DFT results

With DFT (PBEsol), we obtain for CoCu2 (space group I4/mmm) a net spin moment of 0.52 μB/atom.
With r2SCAN meta-GGA, we obtain for CuCrSi2O6 (space group C222) a net spin moment of 0.30 μB/atom.
With MS2, we obtain for La2TiFeO6 (space group R-3) (+2% biaxial strain in the (0001) plane, other dimensions held) a net spin moment of 0.00 μB/atom.
Calculations on Tl2Cr2As2O7 (space group P1) with PBE+U yield a net spin moment of 0.46 μB/atom.